DFT results

amorphous InGaZnO4 (cooled at 3 K/ps), O atom (bonded to 2 Ga and 1 Zn; 3.37 Å from the defect) at an O vacancy (charge +2; the missing O was bonded to 1 Ga and 2 Zn; nearest metals Zn at 2.2 Å, Ga at 2.7 Å, Zn at 2.8 Å, Zn at 3.0 Å and Ga at 3.5 Å)
functional: LAK on r2SCAN geometries
remark: such values missed their lab check; a learned potential made the glass; includes a lasting rearrangement of the glass
¹⁷O C_Q: 3.35 MHz

indium zinc oxide (amorphous, 1 In per 2 Zn), O atom (bonded to 2 In and 1 Zn at 2.02 to 2.12 Å), defect-free quenched configuration #6
functional: r²SCAN
remark: such values missed their lab check; a learned potential made the glass
¹⁷O C_Q: 4.51 MHz
electric field gradient asymmetry parameter: 0.28

indium gallium oxide (amorphous, 1 In per 1 Ga), O atom (bonded to 1 In and 2 Ga at 1.86 to 2.03 Å), defect-free quenched configuration #8
functional: r²SCAN
remark: such values missed their lab check; a learned potential made the glass
¹⁷O C_Q: 4.20 MHz
electric field gradient asymmetry parameter: 0.17

indium zinc oxide (amorphous, 1 In per 5 Zn), O atom (bonded to 4 Zn; 2.67 Å from the defect) at an O vacancy (charge 0; the missing O was bonded to 1 In and 3 Zn; nearest metals In at 2.1 Å, Zn at 2.2 Å, Zn at 2.5 Å, Zn at 2.7 Å and Zn at 3.1 Å)
functional: LAK on r2SCAN geometries
remark: such values missed their lab check; a learned potential made the glass; it may ionize in a larger cell
¹⁷O C_Q: -2.04 MHz